According to HSE06, a neutral Au vacancy in NaAuO2 (space group Cmcm) (48-atom cell, from the pure elements) (remark: doubtful: it includes the strain energy of another functional's geometry) has an E_form of 4.16 eV.
At the vdW-DF2 level, a neutral vacant As site (Va_As) (site 6 of 6) in triclinic Al2Ga3InAs6 (space group No. 1) (24-atom cell, from the pure elements) (remark: doubtful: it includes the strain energy of another functional's geometry) shows an E_form of 2.49 eV.
According to PBEsol, the neutral S self-interstitial (S_i) in rhombohedral SnPbSSe (space group No. 160) (32-atom cell, from the pure elements) has an E_form of 1.52 eV.
According to r2SCAN+rVV10, a neutral Zn antisite on the Al site (Zn_Al) (next to 6 Al and 6 Zn) in trigonal Al3Zn2 (space group No. 164) (35-atom cell, Al-rich) has an E_form of -0.06 eV.
According to PBEsol, a neutral vacant Mg site (Va_Mg) in tetragonal Al2HfMg (space group No. 123) (32-atom cell, from the pure elements) (remark: doubtful) has an E_form of 1.30 eV.
According to PET-OMAD-S (machine-learned potential), a neutral Te antisite on the Rh site (Te_Rh) (4-fold site) in trigonal Rh2Te (space group No. 157) (27-atom cell, Rh-rich) (remark: doubtful: a label or description may not fit the structure that was computed) has an E_form of 1.58 eV.
According to r2SCAN, a neutral N vacancy in Mn2FeC6N6 (space group P-31m) (30-atom cell, from the pure elements) (remark: doubtful: it includes the strain energy of another functional's geometry) has an E_form of 4.79 eV.
According to r2SCAN, a neutral vacant N site (Va_N) (next to 1 Cr, 1 Ti and 4 Zr) in tetragonal CrTi2Zr2N5 (space group No. 139) (50-atom cell, from the pure elements) has an E_form of 3.14 eV.
According to mBEEF, a neutral vacant H site (Va_H) (site 1 of 4) in monoclinic Cs2NH5 (space group No. 8) (32-atom cell, from the pure elements) (remark: doubtful: it includes the strain energy of another functional's geometry) has an E_form of 0.97 eV.
At the r2SCAN+SOC level, a neutral Zn vacancy in Hf4ZnGaN2 (space group P-6m2) (32-atom cell, from the pure elements) (remark: doubtful: it includes the strain energy of another functional's geometry) shows an E_form of 2.48 eV.
According to r2SCAN+rVV10, a neutral vacant In site (Va_In) (4-fold site) in cubic In7Co3 (space group No. 229) (40-atom cell, In-rich) has an E_form of 1.89 eV.
According to HSE06, neutral interstitial O (O_i) in tetragonal Co3Fe (space group No. 139) (32-atom cell, Co-rich) (remark: doubtful: it includes the strain energy of another functional's geometry) has an E_form of -0.01 eV.
According to rVV10, a neutral Sn vacancy (site 3 of 5) in Mg3Sn5O8 (space group Pm) (32-atom cell, from the pure elements) has an E_form of 2.17 eV.
According to HSE06+D3(BJ), a neutral Ta antisite on the Mo site (Ta_Mo) (site 2 of 2) in trigonal TaMo2VS8 (space group No. 156) (36-atom cell, from the pure elements) (remark: doubtful: it includes the strain energy of another functional's geometry) has an E_form of -0.71 eV.
According to PET-OMAD-S (machine-learned potential), a neutral As antisite on the Bi site (As_Bi) in orthorhombic BiSrAs (space group No. 63) (30-atom cell, from the pure elements) has an E_form of -0.07 eV.
At the LDA level, a neutral vacant Ba site (Va_Ba) in tetragonal InAuBa2O4 (space group No. 123) (32-atom cell, from the pure elements) (remark: doubtful: it includes the strain energy of another functional's geometry) shows an E_form of 7.27 eV.
According to HSE06, a neutral vacant La site (Va_La) (next to 1 Ge, 3 Se and 2 Si) in monoclinic La6SiGe2Se3 (space group No. 12) (36-atom cell, from the pure elements) (remark: doubtful: it includes the strain energy of another functional's geometry) has an E_form of 5.83 eV.
According to HSE06, a neutral In antisite on the Te site (In_Te) in orthorhombic In2TeS (space group No. 31) (32-atom cell, from the pure elements) (remark: doubtful: it includes the strain energy of another functional's geometry) has an E_form of 2.40 eV.
According to r2SCAN, a neutral vacant Hg site (Va_Hg) (site 7 of 7) in monoclinic Hg7Se2Te5 (space group No. 8) (42-atom cell, from the pure elements) has an E_form of 1.64 eV.
At the HSE06 level, a neutral vacant W site (Va_W) in orthorhombic WTiB2 (space group No. 38) (28-atom cell, from the pure elements) (remark: doubtful: it includes the strain energy of another functional's geometry) shows an E_form of 4.54 eV.
At the HSE06 level, a neutral Zn antisite on the Sc site (Zn_Sc) (next to 4 Al, 1 Pd and 3 Zn) in rhombohedral Al2ZnPdSc4 (space group No. 166) (32-atom cell, from the pure elements) (remark: doubtful: it includes the strain energy of another functional's geometry) shows an E_form of 0.91 eV.
According to HSE06, a neutral vacant Si site (Va_Si) in tetragonal Rh4YSi2 (space group No. 136) (28-atom cell, from the pure elements) (remark: doubtful: it includes the strain energy of another functional's geometry) has an E_form of 3.93 eV.
According to PET-OMAD-S (machine-learned potential), a neutral vacant N site (Va_N) (next to 2 Hf and 4 Zr) in trigonal Zr3HfN2 (space group No. 164) (36-atom cell, from the pure elements) has an E_form of 4.40 eV.
At the PET-OMat-S (machine-learned potential) level, a neutral Y antisite on the Al site (Y_Al) in hexagonal Sn2Al3FeY3 (space group No. 189) (27-atom cell, from the pure elements) shows an E_form of 0.88 eV.